At the dielectric-dependent range-separated hybrid r²SCAN level, interstitial N inside the layer in free-standing monolayer 2H-WS2 shows a ground-state charge for electron chemical potential at midgap of 0.00 e, a most positive stable charge state of 1 e and a q_min (stable charge states) of -1 e.